Q: What does r²SCAN give for YZnAl2 (Cmcm)?
A: The position of the reflectivity dip is 550 nm and the reflectivity at the bottom of the spectral dip is 52 %.

Task: estimate the r²SCAN result for orthorhombic Mg6Ag5Au (#65).
Answer: position of the reflectivity dip 660 nm and reflectivity at the bottom of the spectral dip 71 %

Task: estimate the r²SCAN result for orthorhombic ZrTiNi (#62).
Answer: position of the reflectivity dip 570 nm and reflectivity at the bottom of the spectral dip 51 %

Q: What does r²SCAN give for orthorhombic Ag4ZnAl (#65)?
A: The position of the reflectivity dip is 510 nm and the reflectivity at the bottom of the spectral dip is 52 %.

Q: What does r2SCAN+rVV10 give for tetragonal La2YSnN (#123)?
A: The position of the reflectivity dip is 670 nm and the reflectivity at the bottom of the spectral dip is 35 %.

Task: estimate the r²SCAN result for Y3Zn4Ga4 (Immm).
Answer: position of the reflectivity dip 520 nm and reflectivity at the bottom of the spectral dip 39 %

Q: What does r²SCAN give for monoclinic Sr3Ag2Sn4 (#12)?
A: The position of the reflectivity dip is 660 nm and the reflectivity at the bottom of the spectral dip is 41 %.

Task: estimate the r²SCAN result for rhombohedral Sc4PtCu2Zn (#166).
Answer: position of the reflectivity dip 400 nm and reflectivity at the bottom of the spectral dip 32 %

Task: estimate the r²SCAN result for orthorhombic BaAu3In (#63).
Answer: position of the reflectivity dip 670 nm and reflectivity at the bottom of the spectral dip 65 %

Task: estimate the r²SCAN result for hexagonal Ca3ZnAl3Ge2 (#189).
Answer: position of the reflectivity dip 500 nm and reflectivity at the bottom of the spectral dip 56 %

Task: estimate the r²SCAN result for SrCaMg2Ni (P4/mmm).
Answer: position of the reflectivity dip 740 nm and reflectivity at the bottom of the spectral dip 48 %

Task: estimate the r²SCAN result for TaFeRhZn (F-43m).
Answer: position of the reflectivity dip 510 nm and reflectivity at the bottom of the spectral dip 47 %